Calculations on Mn2Fe3Ni3 (R-3m) with PBEsol (remark: doubtful) yield a formation energy of 0.0 eV per atom.